Computed values

Task: estimate the r2SCAN result for triclinic Cu₂HgGeS₄ in P1, #1.
Answer: density 5.400 g/cm³, average nearest-neighbor distance ⟨dNN⟩ 2.277 angstrom, unit cell dimension a 6.581 angstrom, lattice constant b 6.590 angstrom and c 7.847 angstrom
Measurements on Cu2HgGeS4 (tetragonal, low-temperature modification, I-42m) find a density of 5.5339 g/cm³ (X-ray density).

Q: What does r2SCAN give for trigonal CaLaAg₂Pb₂ in P-3m1, #164?
A: The density is 8.407 g/cm³, the average nearest-neighbor distance ⟨dNN⟩ is 3.002 angstrom, the unit cell dimension a is 4.883 angstrom, the c is 7.739 angstrom and the mean distance between the silver site and the 3 closest atoms is 2.841 angstrom.

Task: estimate the r2SCAN+D3(BJ) result for C26H10N4O4 in P-1.
Answer: density 1.553 g/cm³, average nearest-neighbor distance ⟨dNN⟩ 1.201 angstrom, unit cell dimension a 7.476 angstrom, lattice constant b 7.596 angstrom, c 8.750 angstrom and mean distance between the oxygen site and the 2 closest atoms 1.368 angstrom

Task: estimate the HSE06 result for trigonal AsInPbCl₆ in P312, #149.
Answer: density 3.416 g/cm³, average nearest-neighbor distance ⟨dNN⟩ 2.630 angstrom, unit cell dimension a 7.071 angstrom, c 6.844 angstrom and mean distance between the arsenic site and the 6 closest atoms 2.504 angstrom

Task: estimate the r2SCAN result for orthorhombic Ti₂NbCoSi₄ in Pmmm, #47.
Answer: density 5.391 g/cm³, average nearest-neighbor distance ⟨dNN⟩ 2.493 angstrom, unit cell dimension a 3.573 angstrom, lattice constant b 4.307 angstrom, c 7.204 angstrom and mean distance between the cobalt site and the 12 closest atoms 2.657 angstrom

Q: What does r2SCAN give for tetragonal Ag₄Si₃ in I4mm, #107?
A: The density is 7.470 g/cm³, the average nearest-neighbor distance ⟨dNN⟩ is 2.775 angstrom, the unit cell dimension a is 2.823 angstrom, the c is 28.78 angstrom and the mean distance between the silicon site and the 12 closest atoms is 2.810 angstrom.

Q: What does r2SCAN give for orthorhombic InSb in Cmcm, #63?
A: The density is 6.831 g/cm³, the average nearest-neighbor distance ⟨dNN⟩ is 2.968 angstrom, the unit cell dimension a is 6.078 angstrom, the lattice constant b is 6.165 angstrom, the c is 18.42 angstrom and the shortest In–X distance (X any atom) is 3.019 angstrom.
Experiment gives InSb (F-43m) a density of 5.77 g/cm³ (300 K).

Q: What does r2SCAN give for tetragonal BaMg₂Ag₃ in P4/mmm, #123?
A: The density is 6.310 g/cm³, the average nearest-neighbor distance ⟨dNN⟩ is 2.963 angstrom, the unit cell dimension a is 3.471 angstrom, the c is 11.13 angstrom and the mean distance between the Ag site and its first-shell neighbors is 2.917 angstrom.

Task: estimate the r2SCAN result for Sc2BiSe in R3m.
Answer: density 6.588 g/cm³, average nearest-neighbor distance ⟨dNN⟩ 2.819 angstrom, unit cell dimension a 3.967 angstrom, c 20.96 angstrom and mean distance between the bismuth site and the 6 closest atoms 2.992 angstrom

Task: estimate the rev-vdW-DF2 result for trigonal V₃Se₄Te₂ in P3m1, #156 (spins alternating (11-20) planes) (remark: doubtful: the cells may differ in a second way, such as a distortion that only some of them made, so their differences needn't come from the stated change).
Answer: density 6.296 g/cm³

Q: What does r2SCAN give for Y2O3 in R-3c?
A: The density is 5.148 g/cm³, the average nearest-neighbor distance ⟨dNN⟩ is 2.236 angstrom, the unit cell dimension a is 5.784 angstrom, the c is 15.08 angstrom and the shortest Y–X distance (X any atom) is 2.236 angstrom.
In the lab, Y2O3 (bcc, Ia-3) shows a density of 5.03 g/cm³.

Task: estimate the r2SCAN result for CrCo2Ge in Fm-3m.
Answer: density 8.754 g/cm³, average nearest-neighbor distance ⟨dNN⟩ 2.463 angstrom, unit cell dimension a 5.688 angstrom and mean distance between the chromium site and the 8 closest atoms 2.463 angstrom

Q: What does HSE06 give for monoclinic Ga₂AlAs₃ in Cm, #8?
A: The density is 4.735 g/cm³, the average nearest-neighbor distance ⟨dNN⟩ is 2.454 angstrom, the unit cell dimension a is 20.80 angstrom, the lattice constant b is 4.005 angstrom, the c is 6.588 angstrom and the conventional unit-cell parameter β is 90.00 degrees.

Q: What does r2SCAN give for monoclinic PdCu₄Ag₂In₂ in C2/m, #12?
A: The density is 9.741 g/cm³, the average nearest-neighbor distance ⟨dNN⟩ is 2.650 angstrom, the unit cell dimension a is 9.245 angstrom, the lattice constant b is 3.571 angstrom, the c is 8.822 angstrom and the conventional unit-cell parameter β is 109.3 degrees.

Task: estimate the PBEsol result for orthorhombic W₃C₂ in Cmcm, #63.
Answer: density 16.94 g/cm³, average nearest-neighbor distance ⟨dNN⟩ 2.146 angstrom, unit cell dimension a 2.952 angstrom, lattice constant b 10.01 angstrom, c 7.640 angstrom and mean distance between the tungsten site and the 4 closest atoms 2.173 angstrom

Task: estimate the HSE06 result for MgHg2Be2S5 in I-4m2.
Answer: density 4.985 g/cm³, average nearest-neighbor distance ⟨dNN⟩ 2.316 angstrom, unit cell dimension a 3.770 angstrom, c 28.31 angstrom and mean distance between the S site and its first-shell neighbors 2.325 angstrom

Q: What does PBEsol give for rhombohedral LaCuF₆ in R-3, #148?
A: The density is 4.453 g/cm³, the average nearest-neighbor distance ⟨dNN⟩ is 1.951 angstrom, the unit cell dimension a is 5.279 angstrom, the c is 14.67 angstrom and the mean distance between the lanthanum site and the 6 closest atoms is 2.327 angstrom.

Q: What does r2SCAN give for monoclinic Hg₃PI₃ in Pm, #6?
A: The density is 6.592 g/cm³, the average nearest-neighbor distance ⟨dNN⟩ is 2.642 angstrom, the unit cell dimension a is 7.478 angstrom, the lattice constant b is 4.542 angstrom, the c is 7.524 angstrom and the conventional unit-cell parameter β is 92.66 degrees.

Task: estimate the HSE06 result for rhombohedral ScAsO₃ in R3m, #160.
Answer: density 3.829 g/cm³, average nearest-neighbor distance ⟨dNN⟩ 1.843 angstrom, unit cell dimension a 5.733 angstrom, c 7.673 angstrom and mean distance between the scandium site and the 6 closest atoms 2.142 angstrom

Q: What does r2SCAN give for cubic K₂CuTlF₆ in Fm-3m, #225?
A: The density is 4.782 g/cm³, the average nearest-neighbor distance ⟨dNN⟩ is 2.243 angstrom, the unit cell dimension a is 8.614 angstrom and the mean distance between the potassium site and the 12 closest atoms is 3.049 angstrom.

Q: What does HSE06 give for orthorhombic CaMg₂CdTe₃Se in Cmcm, #63?
A: The density is 5.109 g/cm³, the average nearest-neighbor distance ⟨dNN⟩ is 2.912 angstrom, the unit cell dimension a is 11.94 angstrom, the lattice constant b is 8.498 angstrom and the c is 8.493 angstrom.

Task: estimate the PBEsol result for orthorhombic Be₂HgSSe₂ in Cmc2₁, #36.
Answer: density 5.925 g/cm³, average nearest-neighbor distance ⟨dNN⟩ 2.210 angstrom, unit cell dimension a 11.20 angstrom, lattice constant b 6.569 angstrom, c 6.226 angstrom and mean distance between the beryllium site and the 4 closest atoms 2.201 angstrom

Task: estimate the r2SCAN result for trigonal RaMgSbH in P3m1, #156.
Answer: density 5.655 g/cm³, average nearest-neighbor distance ⟨dNN⟩ 2.363 angstrom, unit cell dimension a 4.815 angstrom, c 5.457 angstrom and mean distance between the antimony site and the 3 closest atoms 2.829 angstrom

Task: estimate the r2SCAN result for monoclinic Zn₂Sb₂O₇ in C2/m, #12.
Answer: density 5.150 g/cm³, average nearest-neighbor distance ⟨dNN⟩ 1.926 angstrom, unit cell dimension a 6.249 angstrom, lattice constant b 9.521 angstrom, c 5.283 angstrom and conventional unit-cell parameter β 93.83 degrees

Task: estimate the r2SCAN result for tetragonal Ba₂Pb₄TiO₈ in I4/mmm, #139.
Answer: density 7.696 g/cm³, average nearest-neighbor distance ⟨dNN⟩ 2.325 angstrom, unit cell dimension a 7.276 angstrom, c 10.43 angstrom and mean distance between the lead site and the 6 closest atoms 2.622 angstrom

Task: estimate the PBEsol result for rhombohedral Ca₂RuCuO₆ in R3, #146.
Answer: density 5.047 g/cm³, average nearest-neighbor distance ⟨dNN⟩ 1.997 angstrom, unit cell dimension a 5.449 angstrom, c 13.08 angstrom and mean distance between the copper site and the 6 closest atoms 2.028 angstrom

Task: estimate the rVV10 result for trigonal Hf₄SnS₈Te₂ in P3m1, #156.
Answer: density 6.041 g/cm³, average nearest-neighbor distance ⟨dNN⟩ 2.637 angstrom, unit cell dimension a 3.722 angstrom, c 30.80 angstrom and mean distance between the tin site and the 3 closest atoms 2.621 angstrom

Task: estimate the r2SCAN result for orthorhombic CdZn₅ in Cmmm, #65.
Answer: density 7.734 g/cm³, average nearest-neighbor distance ⟨dNN⟩ 2.732 angstrom, unit cell dimension a 3.976 angstrom, lattice constant b 11.92 angstrom, c 3.980 angstrom and mean distance between the cadmium site and the 12 closest atoms 2.851 angstrom

Task: estimate the PBEsol result for tetragonal ZrVFe₂Ir₂Ga₂ in P-4m2, #115.
Answer: density 11.80 g/cm³, average nearest-neighbor distance ⟨dNN⟩ 2.568 angstrom, unit cell dimension a 4.147 angstrom, c 6.362 angstrom and mean distance between the vanadium site and the 8 closest atoms 2.536 angstrom

Task: estimate the r2SCAN result for tetragonal La₂MnPt₃As₄ in P-4m2, #115 (spins alternating (110) planes).
Answer: density 10.18 g/cm³ and average nearest-neighbor distance ⟨dNN⟩ 2.692 angstrom

Task: estimate the r2SCAN result for trigonal Hf₃ZrSb₂As₂ in P-3m1, #164 (P-3m1 order with 5% unlike pairs).
Answer: density 9.716 g/cm³, average nearest-neighbor distance ⟨dNN⟩ 2.729 angstrom, unit cell dimension a 3.907 angstrom and c 26.37 angstrom

Task: estimate the r2SCAN result for rhombohedral Ta₅V₂ in R-3m, #166.
Answer: density 14.23 g/cm³, average nearest-neighbor distance ⟨dNN⟩ 2.721 angstrom, unit cell dimension a 4.564 angstrom, c 19.53 angstrom and mean distance between the Ta site and its first-shell neighbors 2.901 angstrom